Computed values

When niobium phosphide (001) on top of potassium tetrachloroplatinate (001) is calculated with r2SCAN+rVV10, the smallest cross-interface atomic separation is 2.42 Å and the interfacial dipole is 2.67 eV.